{"formula": "tetragonal barium strontium copper oxide BaSrCu₄O₄", "sg": "No. 119", "xc": "PBEsol", "formation energy [eV/atom]": -1.4}
{"formula": "rhombohedral molybdenum cobalt nickel silicide MoCoNiSi₃", "sg": "No. 160", "xc": "LAK", "remark": "doubtful: the average over energy may be far from the value at the Fermi level itself, and can even change the other way", "density of states within about 0.4 eV of the Fermi level [states/eV per atom]": 0.494}
{"formula": "tetragonal Rb₄HCl₃", "sg": "No. 123", "case": "(1 1 0)-oriented surface, 6.5 Å film", "xc": "PBE0@PBE", "ionization potential [eV]": 5.1}
{"formula": "trigonal cadmium indium oxide Cd₂In₂O₅", "sg": "No. 164", "case": "free-standing 2D crystal, 2 layers", "xc": "vdW-DF-cx", "computed smallest direct gap [eV]": 0.772}
{"formula": "monoclinic InTaS₂Se₂", "sg": "No. 6", "case": "free-standing 2D crystal, 3 layers", "xc": "PBE+D3(BJ)", "remark": "doubtful", "ionization potential [eV]": 5.5}
{"formula": "monoclinic Zn₆SeTe₅", "sg": "No. 5", "case": "(1 0 0)-oriented surface, 6.4 Å film", "xc": "HSE06@PBE", "computed smallest direct gap [eV]": 2.314}
{"formula": "orthorhombic CoFe intermetallic", "sg": "No. 74", "case": "(0 1 0)-oriented surface, 4.0 Å film", "xc": "PBEsol", "density of states within about 0.2 eV of the Fermi level [states/eV per atom]": 0.920, "spin polarisation near the Fermi level [%]": -62.34, "largest spin moment on one atom [μB]": 2.729}
{"formula": "GeO2", "sg": "P6322", "xc": "AM05", "hole mass (harmonic mean over directions) [m_e]": 2.550}
{"formula": "monoclinic ordered SiS₀.₂₅Se₁.₇₅", "sg": "No. 5", "xc": "PET-MAD-S 1.6 (machine-learned potential)", "formation energy [eV/atom]": -0.5}
{"formula": "trigonal VSe₂ (vanadium diselenide)", "sg": "No. 164", "xc": "vdW-DF-cx", "density of states within about 0.2 eV of the Fermi level [states/eV per atom]": 0.796, "mean Fermi velocity [10⁵ m/s]": 3.062, "largest spin moment on one atom [μB]": 0.000}
{"formula": "hexagonal YNi₅ intermetallic", "sg": "No. 191", "case": "point defect Hf_Y, 1 in 6", "xc": "r2SCAN", "density of states within about 0.4 eV of the Fermi level [states/eV per atom]": 0.877, "spin polarisation near the Fermi level [%]": -44.69, "largest spin moment on one atom [μB]": 0.436}
{"formula": "orthorhombic Hg₂GeO₄", "sg": "No. 70", "case": "free-standing 2D crystal, 2 layers", "xc": "HSE06@PBE", "computed band gap [eV]": 3.7}
{"formula": "Al₅GaSe₃S₃", "case": "free-standing 2D crystal", "xc": "RPBE", "remark": "doubtful", "hole mass (harmonic mean over directions) [m_e]": 3.062}
{"formula": "monoclinic ordered Sn₀.₅Ge₀.₅Se", "sg": "No. 11", "xc": "rVV10", "mean distance from Sn to its 3 nearest neighbours [Å]": 2.814}
{"formula": "TlGaSSe", "case": "neutral point defect S_Se in a sheet, 36-atom cell", "xc": "PBE+D3(BJ)", "computed widest gap near the Fermi level [eV]": 0.494, "computed gap between filled and empty levels [eV]": 0.494}
{"formula": "Lu", "sg": "P63/mmc", "case": "(0001) surface, 13.4 Å film", "xc": "PBE", "work function [eV]": 2.7, "experiment": "Lu (hcp, P63/mmc): work function = 3.3 eV"}